Relaxed structures from a DFT study of randomly placed interstitial N atoms in Ru2Al3 (I4/mmm); 6.0 per 100 lattice sites

They can include metastable forms, forms that only their symmetry keeps from distorting, and reference structures, such as a clean host or a free molecule. Many lattices were held, and may come from another functional. Learned potentials proposed many of the starting structures, and made any amorphous part.

A periodic cell (120 Al, 12 N and 80 Ru atoms), relaxed in PBEsol with the lattice free:
212
Lattice="12.4133 -6.2439 0 -6.2145 -12.5032 0 0.0001 0 -14.2975" pbc="T T T"
Ru 4.615 -17.181 -12.754
Ru 7.747 -14.167 -12.751
Ru -1.534 -14.093 -12.761
Ru 4.642 -14.063 -12.759
Ru 1.569 -14.049 -12.771
Ru -4.668 -10.978 -12.785
Ru -1.501 -10.969 -12.751
Ru 7.748 -10.95 -12.792
Ru 1.597 -10.925 -12.768
Ru 4.697 -10.921 -12.762
Ru 10.833 -7.797 -12.753
Ru 1.529 -7.748 -12.774
Ru 4.661 -7.746 -12.759
Ru 1.488 -4.673 -12.788
Ru 4.667 -4.706 -12.777
Ru 1.54 -1.53 -12.773
Ru -1.575 -7.86 -12.725
Ru 7.763 -7.788 -12.73
Ru -1.629 -4.679 -12.75
Ru 7.791 -4.648 -12.731
Al 6.114 -15.66 -11.454
Al 0.028 -15.611 -11.528
Al 3.112 -15.583 -11.488
Al 6.213 -12.579 -11.501
Al -3.031 -12.524 -11.494
Al 0.027 -12.533 -11.518
Al 3.109 -12.497 -11.515
Al -3.069 -9.46 -11.478
Al 0.046 -9.378 -11.52
Al 3.095 -9.348 -11.527
Al 6.216 -9.319 -11.496
Al 9.285 -9.311 -11.473
Al -3.12 -6.326 -11.485
Al -0.068 -6.243 -11.468
Al 3.08 -6.209 -11.46
Al 6.265 -6.204 -11.461
Al 9.31 -6.226 -11.469
Al 12.321 -6.239 -11.477
Al -0.018 -3.086 -11.511
Al 3.073 -3.127 -11.539
Al -1.554 -14.141 -9.983
Al 7.767 -14.049 -9.959
Al -4.674 -11.031 -9.963
Al 1.503 -10.96 -9.973
Al 7.777 -10.956 -9.956
Al -1.527 -10.925 -9.961
Al 4.69 -10.949 -9.991
Al -1.558 -7.879 -9.961
Al 4.648 -7.866 -9.957
Al -1.551 -4.618 -9.968
Al 4.669 -4.599 -9.973
Al 1.548 -1.554 -9.955
Al 4.614 -17.172 -9.901
Al 1.561 -14.035 -9.93
Al 4.648 -14.032 -9.92
Al 1.547 -7.819 -9.94
Al 7.744 -7.832 -9.937
Al 10.835 -7.807 -9.926
Al 1.518 -4.655 -9.944
Al 7.783 -4.587 -9.944
Ru 0.003 -15.606 -8.679
Ru 3.126 -15.573 -8.665
Ru 6.235 -15.626 -8.687
Ru -3.095 -12.524 -8.679
Ru -0.035 -12.515 -8.669
Ru 3.1 -12.46 -8.668
Ru 6.237 -12.5 -8.708
Ru -3.141 -9.403 -8.673
Ru -0.013 -9.375 -8.693
Ru 3.087 -9.405 -8.688
Ru 6.208 -9.399 -8.717
Ru 9.294 -9.371 -8.701
Ru -3.057 -6.257 -8.687
Ru 12.387 -6.255 -8.688
Ru -0.004 -6.243 -8.691
Ru 3.111 -6.249 -8.714
Ru 9.268 -6.232 -8.654
Ru -0.003 -3.105 -8.697
Ru 3.087 -3.134 -8.694
Ru 6.181 -6.233 -8.648
Al 4.651 -17.165 -7.149
N 7.729 -15.636 -7.149
Al -1.581 -14.352 -7.149
Al 1.55 -14.067 -7.149
Al 4.676 -14.028 -7.149
Al 7.732 -13.779 -7.149
N -1.564 -12.526 -7.149
Al -4.723 -11.249 -7.149
Al 4.98 -10.993 -7.149
Al 1.269 -10.905 -7.149
N 3.125 -10.941 -7.149
Al 7.791 -10.907 -7.149
Al -1.559 -10.696 -7.149
Al 4.688 -8.144 -7.149
Al 7.752 -8.118 -7.149
Al -1.524 -8.029 -7.149
Al 1.511 -7.884 -7.149
Al 10.888 -7.807 -7.149
N 4.551 -6.292 -7.149
N -1.504 -6.18 -7.148
N 7.773 -6.239 -7.149
Al 1.526 -4.57 -7.149
Al 4.64 -4.434 -7.149
Al 7.792 -4.358 -7.149
Al -1.544 -4.337 -7.149
Al 1.512 -1.642 -7.148
Ru 0.003 -15.606 -5.619
Ru 3.126 -15.573 -5.632
Ru 6.235 -15.626 -5.611
Ru -3.094 -12.524 -5.619
Ru -0.035 -12.515 -5.628
Ru 3.1 -12.46 -5.629
Ru 6.236 -12.5 -5.589
Ru -3.141 -9.403 -5.624
Ru -0.013 -9.375 -5.604
Ru 3.087 -9.405 -5.609
Ru 6.208 -9.399 -5.581
Ru 9.294 -9.371 -5.597
Ru -3.057 -6.257 -5.61
Ru 12.387 -6.255 -5.609
Ru -0.004 -6.243 -5.606
Ru 3.111 -6.249 -5.583
Ru 6.181 -6.233 -5.65
Ru 9.267 -6.232 -5.644
Ru -0.003 -3.105 -5.6
Ru 3.087 -3.134 -5.603
Al 4.614 -17.172 -4.396
Al 1.562 -14.035 -4.367
Al 4.648 -14.032 -4.377
Al 1.548 -7.819 -4.358
Al 7.744 -7.832 -4.361
Al 10.835 -7.807 -4.372
Al 1.518 -4.655 -4.353
Al 7.782 -4.588 -4.354
Al -1.554 -14.141 -4.315
Al 7.767 -14.049 -4.338
Al -4.674 -11.031 -4.334
Al 1.503 -10.96 -4.325
Al 7.777 -10.956 -4.341
Al -1.527 -10.925 -4.336
Al 4.69 -10.949 -4.306
Al -1.558 -7.879 -4.337
Al 4.648 -7.866 -4.341
Al -1.551 -4.618 -4.329
Al 4.669 -4.599 -4.325
Al 1.548 -1.554 -4.342
Al 6.113 -15.66 -2.844
Al 0.028 -15.611 -2.769
Al 3.112 -15.583 -2.81
Al 6.213 -12.579 -2.796
Al -3.031 -12.524 -2.804
Al 0.028 -12.533 -2.779
Al 3.109 -12.497 -2.783
Al -3.07 -9.46 -2.819
Al 0.047 -9.378 -2.778
Al 3.095 -9.348 -2.771
Al 6.216 -9.319 -2.802
Al 9.284 -9.31 -2.824
Al -3.12 -6.326 -2.813
Al -0.068 -6.242 -2.83
Al 3.08 -6.209 -2.838
Al 6.265 -6.204 -2.836
Al 9.31 -6.226 -2.828
Al 12.32 -6.239 -2.821
Al -0.018 -3.086 -2.786
Al 3.073 -3.127 -2.759
Ru -1.575 -7.86 -1.573
Ru 7.763 -7.787 -1.567
Ru 7.791 -4.648 -1.566
Ru 4.614 -17.181 -1.543
Ru 7.747 -14.167 -1.547
Ru -1.534 -14.093 -1.536
Ru 4.642 -14.063 -1.539
Ru 1.57 -14.049 -1.527
Ru -4.668 -10.978 -1.513
Ru -1.501 -10.969 -1.546
Ru 7.748 -10.95 -1.505
Ru 1.597 -10.925 -1.529
Ru 4.697 -10.921 -1.536
Ru 10.833 -7.797 -1.544
Ru 1.529 -7.748 -1.523
Ru 4.661 -7.746 -1.538
Ru -1.629 -4.679 -1.548
Ru 1.487 -4.673 -1.509
Ru 4.667 -4.705 -1.52
Ru 1.54 -1.53 -1.525
Al 5.874 -15.664 0
Al 0.069 -15.587 0
Al 3.056 -15.609 0
Al 6.134 -12.807 0
N -4.647 -12.571 0
Al -2.769 -12.532 0
Al 0.072 -12.511 0
Al 3.079 -12.543 0
N 6.156 -10.933 0
N 9.315 -10.95 0
Al -2.784 -9.464 0
N -4.66 -9.417 0
Al 0.028 -9.423 0
Al 3.073 -9.352 0
Al 6.242 -9.059 0
Al 9.306 -9.06 0
Al -3.144 -6.588 0
Al -0.467 -6.33 0
N 1.311 -6.183 0
Al 3.1 -6.229 0
N 4.897 -6.22 0
Al 6.686 -6.169 0
Al 9.35 -6.186 0
Al 12.102 -6.247 0
Al -0.1 -3.052 0
Al 3.166 -3.089 0

A periodic cell (120 Al, 12 N and 80 Ru atoms), relaxed in PBEsol with the lattice free:
212
Lattice="-12.367 -0.0004 0.0149 -0.0173 0.0073 14.2734 0.0006 15.7658 0.0078" pbc="T T T"
Al -9.349 0.034 0.023
Al -3.066 0.044 0.015
Al -6.138 0.439 0.02
Al -9.584 3.14 0.016
Al -3.053 3.137 0.008
Al -0.04 3.094 0.003
Al -5.863 3.225 0.012
Al -9.307 12.627 0.024
Al -6.187 12.585 0.017
Al -3.079 12.633 0.016
Al -12.363 12.67 0.027
N -6.2 14.397 0.028
Al -0.004 15.747 0.018
Ru -10.852 1.566 1.531
Ru -7.759 1.641 1.528
Ru -1.549 1.564 1.53
Ru -10.847 4.72 1.521
Ru -7.741 4.712 1.525
Ru -4.596 4.744 1.531
Ru -1.548 4.7 1.491
Ru -7.772 7.821 1.515
Ru -4.579 7.845 1.519
Ru -10.867 7.874 1.481
Ru -1.512 7.887 1.459
Ru -7.697 10.997 1.52
Ru -4.678 11.01 1.523
Ru -10.797 11.055 1.527
Ru -1.569 11.068 1.51
Ru -10.806 14.185 1.54
Ru -7.707 14.227 1.534
Ru -4.678 14.219 1.536
Ru -1.569 14.186 1.526
Ru -4.599 1.607 1.552
Al -0.007 3.14 2.75
Al -9.317 9.435 2.748
Al -3.047 9.468 2.74
Al -9.299 0.033 2.767
Al -6.206 0.11 2.788
Al -9.354 3.16 2.812
Al -6.13 3.189 2.8
Al -3.071 3.161 2.786
Al -9.33 6.267 2.751
Al -6.162 6.295 2.766
Al -3.017 6.279 2.751
Al -0.032 6.257 2.763
Al -6.179 9.327 2.783
Al -12.368 9.535 2.791
Al -12.364 12.625 2.778
Al -9.24 12.616 2.776
Al -6.195 12.61 2.837
Al -3.13 12.626 2.776
Al -12.366 15.729 2.782
Al -3.073 15.761 2.779
Al -10.853 1.569 4.32
Al -7.764 1.624 4.312
Al -4.648 1.595 4.299
Al -1.492 1.554 4.283
Al -10.886 4.707 4.31
Al -4.606 4.741 4.335
Al -1.535 4.655 4.325
Al -7.698 4.756 4.29
Al -7.82 7.823 4.314
Al -4.51 7.842 4.325
Al -10.853 7.851 4.324
Al -1.528 7.89 4.318
Al -7.728 10.929 4.306
Al -4.646 10.947 4.303
Al -10.796 11.082 4.34
Al -1.552 11.103 4.331
Al -10.803 14.188 4.342
Al -1.554 14.194 4.34
Al -7.751 14.285 4.305
Al -4.65 14.292 4.305
Ru -9.292 0.041 5.57
Ru -6.207 0.045 5.561
Ru -3.09 0.026 5.58
Ru -3.081 3.112 5.59
Ru -0.008 3.112 5.566
Ru -9.294 3.163 5.564
Ru -6.187 3.175 5.556
Ru -3.031 6.235 5.595
Ru -0.023 6.245 5.558
Ru -9.299 6.256 5.623
Ru -6.162 6.318 5.606
Ru -9.301 9.435 5.605
Ru -6.174 9.387 5.586
Ru -12.359 9.517 5.556
Ru -3.048 9.498 5.591
Ru -12.359 12.636 5.604
Ru -9.219 12.629 5.596
Ru -6.192 12.627 5.58
Ru -3.151 12.646 5.585
Ru -12.357 15.749 5.584
Al -10.785 7.881 7.032
Al -1.409 7.901 6.987
Al -10.835 1.519 7.125
Al -1.248 1.518 7.104
Al -7.764 1.601 7.116
Al -4.96 1.629 7.115
N -3.103 1.558 7.106
Al -11.137 4.616 7.117
N -9.283 4.6 7.11
Al -1.554 4.598 7.114
Al -7.434 4.666 7.114
Al -4.611 4.652 7.116
N -6.093 7.846 7.124
Al -4.236 7.835 7.132
Al -7.978 7.869 7.135
Al -7.752 10.789 7.103
Al -4.623 10.788 7.11
Al -10.841 11.131 7.129
Al -1.538 11.141 7.126
N -7.749 12.673 7.114
N -4.639 12.663 7.105
Al -10.845 14.286 7.143
Al -1.482 14.257 7.126
Al -4.682 14.535 7.129
Al -7.783 14.554 7.133
N -12.252 7.932 8.21
N -2.676 7.864 8.398
Ru -3.107 0.052 8.643
Ru -3.115 3.025 8.632
Ru -0.011 3.048 8.631
Ru -9.282 5.986 8.6
Ru -9.222 12.716 8.644
Ru -9.294 0.058 8.666
Ru -6.216 0.052 8.673
Ru -9.293 3.098 8.661
Ru -6.208 3.142 8.672
Ru -3.113 5.976 8.7
Ru -0.073 6.01 8.738
Ru -6.19 6.309 8.652
Ru -6.199 9.391 8.675
Ru -9.308 9.721 8.651
Ru -3.105 9.758 8.726
Ru -12.372 12.734 8.65
Ru -6.203 12.681 8.652
Ru -3.183 12.739 8.651
Ru -12.367 15.762 8.68
Ru -0.022 9.83 8.799
N -9.573 7.837 9.001
Al -10.862 1.547 9.935
Al -1.504 1.533 9.944
Al -7.769 1.603 9.935
Al -4.669 1.575 9.948
Al -1.58 4.485 9.938
Al -4.676 4.632 9.942
Al -7.795 7.826 9.946
Al -4.538 7.847 9.925
Al -1.485 7.93 9.9
Al -7.708 11.043 9.947
Al -10.806 14.237 9.928
Al -1.574 14.245 9.904
Al -4.658 14.328 9.949
Al -10.889 4.563 9.963
Al -7.691 4.669 9.981
Al -11.14 7.903 9.984
Al -4.719 11.068 9.957
Al -10.782 11.269 9.965
Al -1.61 11.297 9.96
Al -7.764 14.319 9.954
Al -0.08 6.135 11.42
Al -3.05 6.205 11.438
Al -6.198 9.387 11.438
Al -0.043 9.701 11.43
Al -9.308 0.043 11.529
Al -3.089 0.008 11.512
Al -6.219 0.111 11.5
Al -9.356 3.109 11.483
Al -6.155 3.136 11.501
Al -3.105 3.1 11.504
Al -0.02 3.074 11.535
Al -9.365 6.202 11.486
Al -6.181 6.259 11.468
Al -9.338 9.536 11.495
Al -3.088 9.565 11.456
Al -9.235 12.689 11.54
Al -6.212 12.679 11.469
Al -3.171 12.701 11.529
Al -0.014 12.714 11.538
Al -0.014 15.741 11.524
Ru -7.817 7.833 12.63
Ru -10.912 7.888 12.64
Ru -1.537 7.898 12.648
Ru -4.62 1.595 12.748
Ru -10.863 4.685 12.746
Ru -7.76 4.697 12.74
Ru -4.624 4.723 12.728
Ru -4.593 7.853 12.653
Ru -10.859 1.556 12.784
Ru -7.771 1.633 12.774
Ru -1.565 1.552 12.769
Ru -1.577 4.664 12.752
Ru -7.71 11.038 12.755
Ru -4.707 11.047 12.75
Ru -10.807 11.117 12.764
Ru -1.602 11.125 12.756
Ru -10.813 14.217 12.792
Ru -4.696 14.247 12.778
Ru -1.587 14.218 12.788
Ru -7.718 14.255 12.783
Al -0.029 6.027 14.234
Al -6.15 6.238 14.25
Al -9.334 6.281 14.247
Al -3.11 6.265 14.233
N -0.035 7.913 14.176
Al -6.206 8.948 14.222
Al -3.106 9.463 14.234
Al -0.016 9.796 14.243
N -7.74 3.195 14.281
Al -9.312 9.439 14.25
N -6.207 10.762 14.277

A periodic cell (120 Al, 12 N and 80 Ru atoms), relaxed in PBEsol with the lattice free:
212
Lattice="12.3504 -6.2798 0.0005 -6.1776 -12.5643 -0.0022 -0.0019 -3.1428 -14.319" pbc="T T T"
Al 6.188 -19.195 -14.314
N 6.135 -17.323 -14.315
Al 0.037 -15.873 -14.309
Al 3.124 -15.673 -14.312
Al 6.092 -15.443 -14.307
N 0.008 -14.135 -14.311
Al -3.138 -12.643 -14.313
Al 3.126 -12.529 -14.315
Al 6.116 -12.488 -14.309
Al 9.28 -12.199 -14.316
Al -3.159 -9.632 -14.316
Ru 4.66 -20.472 -12.776
Ru -1.47 -17.34 -12.808
Ru 1.571 -17.334 -12.817
Ru 4.647 -17.3 -12.78
Ru 7.675 -17.286 -12.792
Ru -4.579 -14.178 -12.762
Ru -1.493 -14.133 -12.795
Ru 1.526 -14.104 -12.802
Ru 4.598 -14.108 -12.767
Ru 7.705 -14.119 -12.811
Ru 4.579 -10.978 -12.781
Ru 7.692 -10.99 -12.802
Ru 10.836 -10.971 -12.778
Ru -1.568 -10.935 -12.817
Ru 1.467 -10.911 -12.804
Ru 4.595 -7.901 -12.764
Ru 7.762 -7.922 -12.788
Ru -1.627 -7.797 -12.786
Ru 1.596 -4.719 -12.76
Ru 1.541 -7.799 -12.737
Al 3.118 -18.906 -11.567
Al 6.182 -9.444 -11.555
Al 6.196 -18.955 -11.496
Al -2.997 -15.749 -11.55
Al 0.043 -15.734 -11.488
Al 3.09 -15.706 -11.532
Al 6.143 -15.652 -11.491
Al 6.17 -12.551 -11.549
Al -3.093 -12.548 -11.544
Al -0.018 -12.498 -11.505
Al 3.043 -12.491 -11.549
Al 9.221 -12.481 -11.509
Al 9.259 -9.472 -11.545
Al -3.156 -9.442 -11.501
Al 3.053 -9.419 -11.525
Al -0.084 -9.305 -11.516
Al 6.217 -6.403 -11.545
Al 3.12 -6.294 -11.53
Al -0.025 -6.243 -11.521
Al 0.047 -3.164 -11.523
Al 1.587 -17.377 -10.031
Al 4.617 -17.363 -10.007
Al 7.674 -17.294 -9.956
Al -4.507 -14.202 -9.981
Al -1.521 -14.077 -10.017
Al 1.568 -14.033 -10.003
Al 4.585 -14.038 -9.982
Al 4.685 -10.965 -9.981
Al 7.693 -10.996 -9.957
Al 10.751 -10.971 -9.953
Al -1.602 -10.941 -9.961
Al 1.453 -10.884 -9.978
Al 4.692 -7.913 -9.984
Al 7.751 -7.91 -9.988
Al 10.759 -7.927 -9.979
Al -1.62 -7.791 -9.951
Al 1.473 -7.822 -9.969
Al 4.703 -4.826 -10.009
Al 1.636 -4.715 -9.967
Al 7.672 -14.124 -9.948
Ru 0.064 -15.713 -8.851
Ru 3.058 -15.702 -8.764
Ru 3.091 -18.893 -8.723
Ru 6.191 -18.927 -8.718
Ru -2.95 -15.748 -8.727
Ru 6.095 -15.723 -8.734
Ru -3.073 -12.562 -8.722
Ru 6.162 -12.561 -8.689
Ru 9.215 -12.559 -8.692
Ru -0.01 -12.494 -8.747
Ru 3.057 -12.459 -8.694
Ru -3.164 -9.411 -8.714
Ru 6.201 -9.443 -8.688
Ru 9.241 -9.449 -8.68
Ru -0.086 -9.35 -8.697
Ru 3.117 -6.331 -8.677
Ru 6.219 -6.337 -8.735
Ru -0.015 -6.226 -8.669
Ru 3.065 -9.397 -8.647
Ru 0.037 -3.166 -8.642
Al 1.559 -17.58 -7.175
Al 4.592 -17.578 -7.179
N -1.355 -15.684 -7.176
N 1.512 -15.705 -7.175
N 4.544 -15.709 -7.175
N -6.153 -14.128 -7.175
Al -4.282 -14.12 -7.172
Al 7.693 -14.107 -7.152
Al -1.468 -13.82 -7.17
Al 1.474 -13.834 -7.161
Al 4.669 -13.848 -7.151
Al -4.581 -11.004 -7.17
N 3.051 -10.985 -7.151
Al -1.638 -10.924 -7.163
Al 1.179 -10.913 -7.154
Al -1.702 -7.863 -7.157
Al 4.973 -7.891 -7.16
Al 7.731 -7.907 -7.163
Al 10.504 -7.905 -7.162
N 3.104 -7.824 -7.159
Al 4.781 -4.987 -7.17
Al 1.844 -4.703 -7.161
Al 4.929 -10.972 -7.143
Al 7.701 -11.013 -7.144
Al 10.456 -11.025 -7.137
Al 1.229 -7.861 -7.149
N -0.03 -4.74 -7.147
Ru 6.206 -18.913 -5.653
Ru 3.066 -9.394 -5.652
Ru 0.025 -3.151 -5.669
Ru 3.068 -15.706 -5.581
Ru 6.108 -15.737 -5.603
Ru -3.059 -12.569 -5.625
Ru 6.165 -12.564 -5.588
Ru 9.208 -12.565 -5.59
Ru 0.003 -12.507 -5.579
Ru 3.071 -12.475 -5.617
Ru -3.146 -9.416 -5.625
Ru -0.073 -9.361 -5.59
Ru 6.2 -9.435 -5.61
Ru 9.234 -9.427 -5.602
Ru 3.1 -6.333 -5.642
Ru 6.206 -6.323 -5.618
Ru 9.265 -6.322 -5.629
Ru -0.025 -6.218 -5.612
Ru 3.214 -3.169 -5.61
Ru 0.06 -15.719 -5.508
Al 4.622 -17.38 -4.354
Al -4.522 -14.17 -4.356
Al 7.664 -14.175 -4.359
Al -4.629 -11.023 -4.381
Al -1.601 -10.967 -4.356
Al 10.787 -7.869 -4.354
Al -1.615 -7.812 -4.368
Al 1.633 -4.686 -4.354
Al 1.579 -17.37 -4.315
Al -1.5 -14.091 -4.326
Al 1.575 -14.065 -4.319
Al 4.605 -14.075 -4.328
Al 7.707 -10.983 -4.331
Al 1.485 -10.921 -4.325
Al 4.676 -10.946 -4.318
Al 4.696 -7.889 -4.327
Al 7.708 -7.854 -4.342
Al 1.464 -7.823 -4.341
Al 4.671 -4.818 -4.326
Al -1.645 -4.677 -4.328
Al 6.231 -18.867 -2.799
Al 0.034 -15.788 -2.828
Al 6.163 -15.796 -2.826
Al 3.116 -15.729 -2.802
Al -3.047 -12.566 -2.773
Al 0.008 -12.555 -2.807
Al 9.195 -12.609 -2.806
Al 3.083 -12.531 -2.763
Al 6.173 -12.52 -2.792
Al -3.113 -9.427 -2.775
Al -0.065 -9.379 -2.821
Al 3.049 -9.387 -2.772
Al 9.232 -9.333 -2.796
Al 3.065 -6.314 -2.796
Al 6.178 -6.315 -2.763
Al 9.283 -6.335 -2.778
Al -0.043 -6.178 -2.832
Al 0.007 -3.123 -2.8
Al 3.159 -3.135 -2.794
Al 6.188 -9.413 -2.748
Ru 4.652 -17.319 -1.553
Ru 4.605 -4.762 -1.567
Ru 7.766 -4.767 -1.569
Ru -1.614 -4.67 -1.558
Ru 1.56 -4.668 -1.595
Ru 1.601 -1.584 -1.554
Ru -1.472 -14.176 -1.514
Ru 1.563 -14.169 -1.524
Ru 7.674 -14.156 -1.512
Ru 4.638 -14.146 -1.536
Ru -4.598 -11.026 -1.53
Ru -1.513 -10.987 -1.502
Ru 1.515 -10.958 -1.521
Ru 4.604 -10.968 -1.537
Ru 7.717 -10.98 -1.496
Ru 4.585 -7.855 -1.535
Ru -1.568 -7.8 -1.507
Ru 1.468 -7.792 -1.529
Ru 7.703 -7.844 -1.513
Ru 10.85 -7.84 -1.544
Al 3.12 -15.848 -0.017
N 0.064 -14.511 -0.01
Al -3.118 -12.61 -0.001
N 9.224 -10.904 -0.002
Al -0.019 -9.253 0
N -0.049 -7.473 -0.009
Al 6.15 -6.386 -0.003
Al 9.293 -6.259 -0.007
Al 3.088 -6.217 -0.006
Al 0.041 -5.697 -0.009
Al 6.182 -3.725 -0.017
Al 3.076 -3.193 -0.004
Al 0.054 -2.981 0.001
Al 0.048 -0.042 -0.002
